compound & space group & system & theory & CTE anisotropy Δα (max − min over a, b and c) between 300 K and 1600 K, from MD using a universal MLIP [ppm/K] \\
\hline
Ti4AlC3 & P63/mmc & temperature: 1600 & PET-MAD & 2.7 \\